Computed values

La3Te2S in #164; r2SCAN+rVV10; mean Bader charge (La): 1.50 e; mean Bader charge (Te): -1.44 e; mean Bader charge (S): -1.62 e